CCSD(T)//ωB97X-D3(BJ) run on the gas-phase ion-pair formation e⁻ + InCp → In⁺ + Cp⁻ + e⁻ (remark: not checked against measurements) finished: 0 K thermochemical limit for the reaction = 7.18 eV